1. HfZr2N3 (space group #15): PBE (remark: doubtful: it includes the strain energy of another functional's geometry) energy relative to the Immm ordering 0.025 meV/atom
2. ordered Sn0.75Si0.25O2 (space group #47), Pmmm ordered phase, 0% dissimilar pairs: LDA (remark: doubtful: it includes the strain energy of another functional's geometry) energy relative to the Immm ordering 55.14 meV/atom
3. ZrTa2C3 (space group #15): SCAN (remark: doubtful: it includes the strain energy of another functional's geometry) energy relative to the Immm ordering 0.134 meV/atom
4. Cd2HgF6 (space group #15): PBEsol energy relative to the Immm ordering -0.020 meV/atom